Q: What does bond-order (force field) give for Cd2Zn3Te5 in I-4m2?
A: The bulk modulus is 46 GPa.

Task: estimate the PBEsol result for La2PdCuAl4 in Amm2.
Answer: bulk modulus 80 GPa

Task: estimate the r²SCAN result for Sn3PtO8 in Immm.
Answer: bulk modulus 219 GPa

Task: estimate the rev-vdW-DF2 result for Li3VTe4 in P-43m.
Answer: bulk modulus 10 GPa

Q: What does PBEsol give for Li2BeSi in F-43m?
A: The bulk modulus is 66 GPa.

Q: What does PBEsol give for Rb4Pd2AsP3 in Pm?
A: The bulk modulus is 23 GPa.

Task: estimate the LDA result for Cs4TlBr5 in I4.
Answer: bulk modulus 22 GPa

Q: What does PET-OMAD-S (machine-learned potential) give for Ba2Ge in Fm-3m?
A: The bulk modulus is 22 GPa.